Computed values

NbWSSe3 (space group P3m1), at 8 GPa by GFN1-xTB (tight binding) => near-Fermi-level density of states (DOS, window half-width ≈ 0.2 eV) 0.791 states/eV per atom
Zr2CuPdAl2 (space group C2/m) by DFT (PBEsol) (remark: doubtful: two programs disagree under PBEsol) => near-Fermi-level density of states (DOS, window half-width ≈ 0.2 eV) 1.054 states/eV per atom, maximum site-projected spin moment 0.274 μB